[r2SCAN + T-matrix] wurtzite OZn, point defect Mgᵢ, charge +2 (remark: not checked against measurements; the defect's scattering is probably a little low; a charged defect's resonance can depend on the cell's size; rough, as an atom is too loosely held to be harmonic): f_res,min from the phonon scattering phase shifts, sharp or broad resonance = 0.26 THz
[HSE06 (partly with r2SCAN force constants) + T-matrix] diamond-cubic Ge (Fd-3m), interstitial Si, neutral (remark: not checked against measurements; from a small supercell, whose images affect the defect strongly): f_res,min from the phonon scattering phase shifts, sharp or broad resonance = 1.8 THz
[PBEsol (partly with r2SCAN force constants) + T-matrix] diamond cubic Si, point defect Znᵢ, charge +1, 1 unpaired electron (remark: not checked against measurements; leaves out scattering by the defect's spin or reorientation): f_res,min from the phonon scattering phase shifts, sharp or broad resonance = 2.5 THz
[PBEsol (partly with r2SCAN force constants) + T-matrix] bixbyite In₂O₃, point defect Si_In, S6-symmetric In site, charge +1 (remark: not checked against measurements; the defect's scattering is probably a little low; a charged defect's resonance can depend on the cell's size): f_res,min from the phonon scattering phase shifts, sharp or broad resonance = 4.5 THz
[r2SCAN + T-matrix] 4H-CSi, point defect Ca_Si, 4H polytype, quasi-cubic (k) Si site, charge +1, 3 unpaired electrons (remark: not checked against measurements; the defect's scattering is probably a little low; a charged defect's resonance can depend on the cell's size; leaves out scattering by the defect's spin or reorientation): f_res,min from the phonon scattering phase shifts, sharp or broad resonance = 4.0 THz
[PBEsol (partly with r2SCAN force constants) + T-matrix] cubic diamond (C), point defect Mg_C, neutral, 2 unpaired electrons (remark: not checked against measurements; leaves out scattering by the defect's spin or reorientation; rough, as its spin state depends on the k-points; sensitive to a small gap between the defect's levels): f_res,min from the phonon scattering phase shifts, sharp or broad resonance = 4.9 THz
[r2SCAN + T-matrix] wurtzite GaN (P63mc), interstitial H, charge +1 (remark: not checked against measurements; the defect's scattering is probably a little low; a charged defect's resonance can depend on the cell's size; rough, as an atom is too loosely held to be harmonic): f_res,min from the phonon scattering phase shifts, sharp or broad resonance = 2.8 THz
[PBEsol (partly with r2SCAN force constants) + T-matrix] monoclinic HfO2 (P21/c), Sc on Hf's site, charge -1 (remark: not checked against measurements; the defect's scattering is probably a little low; a charged defect's resonance can depend on the cell's size; the host's anharmonic force constants fit less well than usual): f_res,min from the phonon scattering phase shifts, sharp or broad resonance = 4.3 THz
[PBEsol (partly with r2SCAN force constants) + T-matrix] zinc-blende GeSi, germanium-site vanadium, ordered model, charge -1, 2 unpaired electrons (remark: not checked against measurements; leaves out scattering by the defect's spin or reorientation; from a small supercell, whose images affect the defect strongly; the real, disordered material conducts heat much less well): f_res,min from the phonon scattering phase shifts, sharp or broad resonance = 2.7 THz
[PBEsol (partly with r2SCAN force constants) + T-matrix] wurtzite AlN (P63mc), W on Al's site, charge +2, 1 unpaired electron (remark: not checked against measurements; the defect's scattering is probably a little low; a charged defect's resonance can depend on the cell's size; leaves out scattering by the defect's spin or reorientation; from a small supercell, whose images affect the defect strongly; the force constants are rough; sensitive to a small gap between the defect's levels): f_res,min from the phonon scattering phase shifts, sharp or broad resonance = 2.4 THz
[r2SCAN + T-matrix] ZnInGaO4 (R3m), W on Ga's site, ordered model, charge +3 (remark: not checked against measurements; the defect's scattering is probably a little low; a charged defect's resonance can depend on the cell's size; the real, disordered material conducts heat much less well): f_res,min from the phonon scattering phase shifts, sharp or broad resonance = 2.5 THz
[PBEsol (partly with r2SCAN force constants) + T-matrix] monoclinic Ga₂O₃, point defect La_Ga, octahedral Ga site, neutral (remark: not checked against measurements): f_res,min from the phonon scattering phase shifts, sharp or broad resonance = 1.3 THz
[r2SCAN + T-matrix] cubic BP, point defect Oᵢ, neutral (remark: not checked against measurements; rough, as an atom is too loosely held to be harmonic): f_res,min from the phonon scattering phase shifts, sharp or broad resonance = 1.6 THz
[PBEsol (partly with r2SCAN force constants) + T-matrix] rutile GeO2 (P42/mnm), interstitial Al, charge +3 (remark: not checked against measurements; the defect's scattering is probably a little low; a charged defect's resonance can depend on the cell's size): f_res,min from the phonon scattering phase shifts, sharp or broad resonance = 3.7 THz
[HSE06 (partly with r2SCAN force constants) + T-matrix] β-Si3N4 (P63/m), As on Si's site, charge -3, As relaxed off the site, like an interstitial beside a vacancy (remark: not checked against measurements; the defect's scattering is probably a little low; a charged defect's resonance can depend on the cell's size; this method makes the pure crystal's conductivity far too high): f_res,min from the phonon scattering phase shifts, sharp or broad resonance = 3.0 THz
[PBEsol (partly with r2SCAN force constants) + T-matrix] zinc-blende AlAs (F4̄3m, No. 216), vacant Al lattice site, charge -3 (remark: not checked against measurements; the defect's scattering is probably a little low; a charged defect's resonance can depend on the cell's size; the change in the bonds probably reaches beyond the atoms calculated; a lower structure may have been missed; this charge state may not be the stable one): f_res,min from the phonon scattering phase shifts, sharp or broad resonance = 3.2 THz